According to HSE06 ΔSCF on r2SCAN+rVV10 geometries, a surface O atom (bonded to 2 Al, and to B of the adsorbate; 0.5 Å above the adsorbate-free surface's top heavy atom; one of 2 alike) beside reacted BCl3 (split into BCl2 (on Al and O) and Cl (on Al)) on pristine α-Al2O3(0001) (coverage 0.73 per nm²) (remark: its lab check passed, but had no case like this; other products may be lower) has a core-level O 1s binding energy (from the vacuum level of the adsorbate-free surface, calibrated to one measured line) of 536.72 eV and a core-level O 1s binding-energy shift (relative to the substrate's own line) of 1.49 eV. According to PBEsol, perovskite SrZrO3 ((111) film at +2% biaxial strain, space group P21/c, pseudocubic axes a ≤ b ≤ c) (remark: the same calculation in PBEsol on the r2SCAN+rVV10 structure missed its lab check) has an optical permittivity along a of 4.68, an optical permittivity along b of 4.68 and an optical permittivity along c of 4.66. According to PBEsol, TiRe (Pm-3m) (remark: not checked against measurements) has a squared Drude plasma energy of 62.8 eV². According to PBEsol at r2SCAN's lattice, nitrogen at an interstitial site (N_i) in monoclinic hafnium(IV) oxide (charge +3, C1 symmetry, local vibrational mode: the 3rd highest of 3) (remark: its lab check passed, but had no case like this) has a harmonic wavenumber of 857 cm-1. According to r²SCAN, interstitial H at the Si-terminated CoSi2(111)–Ta-terminated WC-type TaN(0001) coincidence boundary (one solute atom per 0.86 nm², matched at 7:12 surface cells, rotated by 10.9°, TaN strained by -2.2% and -2.2%) (remark: not checked against measurements; an idealized interface, with no sites tried inside the TaN; the conductor would break within itself first) has a free-surface segregation energy from an interstitial site in bulk CoSi2 (negative if bound) (solute on the TaN fracture surface) of -2.34 eV. According to r²SCAN, interstitial H in amorphous In-Zn oxide (In:Zn = 1:3) (charge -1, as a hydroxyl whose O is bonded to Zn at 2.09 Å, Zn at 2.13 Å, In at 2.19 Å, with the next O 2.03 Å from H) (remark: a learned potential made the glass; this method's wavenumbers just missed their lab check) has a harmonic O-H stretch wavenumber of 3559 cm-1, a O-H bond length of 0.976 Å and a Bader charge of H of 0.59 e. At the rev-vdW-DF2 level, the reaction Al(Me-amd)I* → AlI* + Me-amd* on Al/Co-terminated CoAl(110) (Me-amd: N,N'-dimethylacetamidinate) (remark: this method missed its lab check; a bond is so stretched that an adsorbate may be little more than its pieces; the barrier may be far too high, as the path may not begin at the reactant's lowest pose) shows an activation barrier from the adsorbed reactant of 0.95 eV. According to optB88-vdW//rev-vdW-DF2, CH3* on Ir(111) (1.03 nm² cell) has a mean adsorption energy per adsorbate (negative if bound) (1.0 per nm²) of -2.19 eV, a mean adsorption energy per adsorbate (negative if bound) (3.9 per nm²) of -2.19 eV, a mean adsorption energy per adsorbate (negative if bound) (5.8 per nm²) of -2.16 eV, a mean adsorption energy per adsorbate (negative if bound) (7.8 per nm²) of -2.11 eV, a mean adsorption energy per adsorbate (negative if bound) (8.7 per nm²) of -1.99 eV and a mean adsorption energy per adsorbate (negative if bound) (9.7 per nm²) of -1.87 eV. At the harmonic transition-state theory on r2SCAN+rVV10//rev-vdW-DF2 level, the reaction Mo(N(CH3)2)2* → Mo(N(CH3)2)* + N(CH3)2* on Mo/N-terminated β-Mo2N(001) (remark: the same calculation in rev-vdW-DF2 missed its lab check on barriers; the saddle has no imaginary mode on a rigid slab; an earlier saddle may be higher) shows a log10 of the forward rate constant in s⁻¹ (200 °C) of 1.5, a log10 of the forward rate constant in s⁻¹ (300 °C) of 3.5, a log10 of the forward rate constant in s⁻¹ (400 °C) of 4.9 and a log10 of the backward rate constant in s⁻¹ (300 °C, per site at unit coverages) of 11.9. At the B2GP-PLYP-D3(BJ)//ωB97X-D3(BJ) level, the gas-phase dissociative electron attachment e⁻ + MoCl(NCMe) → Mo(NCMe)⁻ + Cl (NCMe: acetonitrile) (remark: not checked against measurements; a ground state's spin is unsure) shows a thermochemical threshold energy at 0 K of 3.98 eV. According to transition-state theory on rev-vdW-DF2//r2SCAN+rVV10, the reaction O-H* + Hf(NEtMe)4 → O-Hf(NEtMe)3* + HNEtMe (Hf(NEtMe)4 = tetrakis(ethylmethylamido)hafnium) at a full inhibitor layer of butylphosphonic acid (bound by BuPO3H2 + OH* → PC4H10O3* + H2O; 3.4 per nm²), less one molecule per cell, on OH-terminated amorphous SiO2 (4.1 OH nm⁻²) (1.45 nm² cell, gas at 10 Pa) (remark: not checked against measurements; an unconfirmed saddle; one patch of a glass that a learned potential made; the separated products may be too high; the slab has a lower form; with estimated vibrations) has a log10 of the net rate per site in s⁻¹, ignoring competing reactions (150 °C) of -3.6, a log10 of the net rate per site in s⁻¹, ignoring competing reactions (250 °C) of -4.5 and a log10 of the net rate per site in s⁻¹, ignoring competing reactions (350 °C) of -5.0. At the rev-vdW-DF2 level, the elementary step Mo(C6H6)* → Mo* + C6H6* over the (110) facet of molybdenum with oxygen preadsorbed at 10.7 atoms nm⁻² (1.12 nm² cell) (remark: this method missed its lab check on clean surfaces' barriers; the layer rearranges into a higher form than its reference, and a lower one may exist; the layer has a lower arrangement that the search missed; only an estimate, as no saddle converged) shows a reverse activation barrier from the separately adsorbed products of 1.36 eV. At the HSE06 on r2SCAN geometries level, an In atom (bonded to 5 O at 2.09 to 2.41 Å) in amorphous In2O3 (defect-free, quenched sample 2) (remark: such values missed their lab check, which had only other elements; a learned potential made the glass; the sign means little, as η is near 1) shows a quadrupole coupling C_Q of ¹¹⁵In of 170 MHz. According to harmonic transition-state theory on r2SCAN+rVV10//rev-vdW-DF2, H abstraction from AlH(N(CH3)3)* by the Pt(111) surface giving Al(N(CH3)3)* + H* (remark: the same calculation in rev-vdW-DF2 missed its lab check on barriers; the saddle is mainly another motion than the bond's breaking) has a log10 of the backward rate constant in s⁻¹ (300 °C, per site at unit coverages) of 4.2. At the optB88-vdW//r2SCAN+rVV10 level, the reaction N-H* + Mo(C6H6)2 → N-Mo(C6H6)(C6H6·H)* on amorphous Si3N4 surface with 4.3 NH2 nm⁻² and 4.3 NH nm⁻² (1.16 nm² cell) (remark: not checked against measurements; a structure isn't fully relaxed; its edge-sharing tetrahedra may be unusually reactive; one patch of a glass that a learned potential made; the slab has a lower form) shows a reaction energy (from the separated reactants to the adsorbed products) of 0.03 eV. According to r2SCAN+rVV10 on r2SCAN geometries, a single interstitial Ru atom in a-ZrO2 (Fermi level at mid-gap) (remark: not checked against measurements; a learned potential made the glass) has a most stable charge state of 2 e.